compound, symmetry, system, theory, remark, CBM effective mass [m_e]
PF5, P63/mmc, +2.25% shear strain between [1-100] and [0001], rev-vdW-DF2, -, 0.72
YScAlN₃, I4mm, -, DFT-PBEsol, doubtful: the gap is so narrow that the bands may be inverted, 0.18
CsRbO, F-43m, -0.5% biaxial strain in the (001) plane, DFT-r2SCAN, -, 0.36
ordered Ge₀.₇₅Si₀.₂₅O₂, C2, -, DFT-PBE, -, 0.52
Ge₂Si, Imma, +0.75% shear strain between [001] and [100], DFT-r2SCAN, -, 0.22
Ga4AlN5, I-4m2, -1.5% biaxial strain in the (100) plane, DFT-PBE, -, 0.19
Cs₂In₂Br₃Cl₃, Fmm2, -, DFT-PBEsol, -, 0.26
germanium monosulfide, -, "nanosheet, +1.6% uniaxial strain in its plane, at right angles to a shortest lattice vector, other dimensions held", DFT (LDA), -, 0.19
Rb₂Na₂PBr, P4mm, -, MS2, -, 0.20
Ga₆Se₅S, -, nanosheet, DFT (LDA), -, 0.18
Ga₂AlP₂As, P3m1, -, SCAN, doubtful, 0.38
SbFeO3, R3m, -, r2SCAN+rVV10, -, 2.71